First-principles data

Calculations on PtSbPS4 (space group C2/m, #12) with r²SCAN+rVV10 yield a magnetic moment of 0.00 μ_B/atom.